When La4NiPt3Si4 (No. 5) (at a pressure of 0.5 GPa) is calculated with r2SCAN (remark: without LO-TO splitting), the maximum zone-center phonon frequency (no LO-TO splitting) is 328 cm-1. We ran PBEsol on Cu2Ga2STe3 (No. 5) (strained +3.6% in shear between [100] and [010]) and found that its computed lowest direct band-gap energy E_dir is 0.356 eV. When AgCuAlIn3 (I212121) is calculated with vdW-DF2, the ΔEf is 0.01 eV/atom. When CoCu2Sn2 (No. 156) (at a pressure of 16 GPa) is calculated with MACE-MPA-0 (machine-learned potential) (remark: without LO-TO splitting), the maximum zone-center phonon frequency (no LO-TO splitting) is 277 cm-1. We ran PET-OMat-S (machine-learned potential) on Pb3Cd2S2Se3 (R3m) and found that its ΔEf is -0.52 eV/atom. When AsSeCl (P3m1) is calculated with PET-MAD-S 1.6+D3(BJ) (machine-learned potential), the V/N is 23.7 Å³ per atom. When LaInF6 (Fm-3m) is calculated with WC, the lowest optical-branch frequency at the BZ center (negative for an imaginary mode) is 25.50 cm-1. When BaSrTe2 (No. 123) (at a pressure of 2 GPa) is calculated with PET-OMAD-S (machine-learned potential), the V/N is 37.1 Å³ per atom. We ran r2SCAN on V2ZnPd5 (No. 139) and found that its ΔEf is -0.30 eV/atom. When Ga7P2As5 (No. 160) is calculated with r2SCAN+D3(BJ)-ATM, the V/N is 21.8 Å³ per atom. We ran TM on Ga3AlBi3As (No. 6) and found that its N(E) within ~0.2 eV of EF is 0.073 states/eV per atom. When SrGaN (P4/nmm) (-3% uniaxial strain along [100]) is calculated with HSE06, the lowest optical-branch frequency at the BZ center (negative for an imaginary mode) is 58.45 cm-1. When magnesium germanium phosphide (No. 33) is calculated with HSE06, the computed lowest direct band-gap energy E_dir is 2.399 eV. Experiment gives MgGeP2 (sphalerite, F-43m) a band gap of 2.0 eV. We ran MACE-MPA-0 (machine-learned potential) on Ca4Nb2O9 (P63/m) and found that its ΔEf is -3.07 eV/atom. When BaRhCoSb2 (No. 119) is calculated with r2SCAN+rVV10, the total magnetic moment per atom is 0.35 μB/atom. We ran rSCAN on CsLiZnO2 (No. 119) and found that its electron effective mass m* is 0.35 m0. We ran r2SCAN on Al4NP2Sb (P-4m2) and found that its ΔEf is -0.54 eV/atom. When CoNi2 (No. 139) (biaxially strained by +1% in the (001) plane, cell otherwise fixed) is calculated with SevenNet-0 (machine-learned potential) (remark: without LO-TO splitting), the maximum zone-center phonon frequency (no LO-TO splitting) is 267 cm-1. We ran vdW-DF2 on TaTi2W3 (No. 123) and found that its ΔEf is 0.01 eV/atom. When InAl3P2Sb2 (Amm2) is calculated with r2SCAN0, the computed E_gap is 1.72 eV. When CdMg3S3Se (No. 25) is calculated with r2SCAN+D3(BJ), the hole effective mass mh* harmonically averaged over directions is 0.640 m0. When NbWMo2 (No. 216) is calculated with PET-OMAD-S (machine-learned potential), the ΔEf is -0.06 eV/atom. We ran PBEsol on Ag2Al2Se3Te (No. 5) ((001)-plane biaxial strain: -3%) and found that its lowest optical-branch frequency at the BZ center (negative for an imaginary mode) is 10.38 cm-1. When Rb2TaSCl5 (No. 107) is calculated with r2SCAN, the V/N is 28.7 Å³ per atom.